Calculated properties

formula, space group, case, theory, remark, result
argon at the coincidence interface joining Cu(111) to bcc Ta(110), -, "substitution at the Cu site under greatest compression, one solute per 0.78 nm², 14:10 surface-cell ratio, relative rotation 10.2°, Ta under 3.1% and -2.7% strain", DFT-r2SCAN, "not checked against measurements; an idealized interface, with no sites tried inside the Ta", E_seg relative to a substitutional site in bulk Cu (negative if bound) 0.11 eV
bilayer of SnSSe (S-Sn-Se from the bottom) on GaSe sliding from AbbA BcA to AbbA CaB stacking, -, "site order bottom to top, uppercase = anion, coherently strained layers", optB86b-vdW, not checked against measurements, "in-plane lattice parameter a 3.762 Å; change in the electrostatic potential jump, upper minus lower vacuum 101.1 mV; 2D ferroelectric polarization (half the magnitude of the out-of-plane dipole change per area on switching) 0.448 pC/m"
reaction Ru(dmpd)2(g) + 7/9 O3(g) → Ru(s) + 11/6 Hdmpd(g) + 7/6 CO2(g), -, "Hdmpd: 2,4-dimethyl-1,3-pentadiene, dmpd: 2,4-dimethylpentadienyl", CCSD(T) with measured sublimation enthalpies, -, ΔH_rxn(298 K) -6.91 eV
"SiH₃N(CH₃)₂* → N(CH₃)₂* + SiH₃* on I-precovered, Si-terminated TaSi₂(101̄2) (6.5 I/nm²)", -, periodic surface cell of 1.53 square nanometres, rev-vdW-DF2, "this method missed its lab check on clean surfaces' barriers; the surface itself rearranges; the layer rearranges into a higher form than its reference, and a lower one may exist; the search may have missed a lower arrangement of the layer; it binds differently on the clean surface", "coverage-induced shift of the transition-state energy from its clean-surface value, both relative to the gas phase 3.77 eV"
[Sb(C₁₀H₁₃N₂O₈)](aq), -, "octahedral, singlet, ligand bound by 2 amine N and 4 carboxyl O, protonated at carboxyl O; ligand, in any protonation state: ethylenediaminetetraacetate", ωB97M-V/SMD//B3LYP-D4 with 12 explicit outer waters, -, sum of IAO charges on the outer-shell water molecules -0.17 e
monoclinic ZrO2, P21/c, "Ca on Zr's site next to Si on Zr's site, charge -2, C1 symmetry", DFT-r2SCAN, -, "interatomic distance d_Si–O from the defect Si, averaged over 3 adjacent O atoms 1.649 Å; net integrated spin magnetization 0 μ_B"
Ta on the W site at the (114)[11̄0] symmetric tilt grain boundary in C11b WSi₂, -, areal solute density 1/0.82 nm⁻², DFT-r2SCAN, not checked against measurements, "E_seg at the most stable segregation site, relative to a substitutional site in bulk WSi₂ (negative if bound) -0.38 eV"
intermediate that forms when the F⁻ ion cleaves the Si–O bond of an aqueous Si(OSiH₃)(OH)₂-OSiH₃ cluster representing SiO₂, -, "2 further explicit waters, etchant at 1 mol/L, associative path; at this point: adduct", B3LYP-D4/C-PCM, -, "Si–O distance to the leaving group 1.746 Å; new Si–F bond length 1.768 Å; ∠(new bond, bond to LG) 179 deg"